Computed values

formula & space group & method & remark & maximum local magnetic moment [Bohr magnetons] & saturation magnetisation μ_0M_s [T] & abs((N_↑ − N_↓)/(N_↑ + N_↓)) at EF [%] & energy of the lowest non-ferromagnetic order relative to the ferromagnetic state [meV per magnetic atom] \\
\hline
Ti3VNi2 & No. 227 & r²SCAN & the magnetic order is undecided & 0.55 & 0.37 & 30 & 3 \\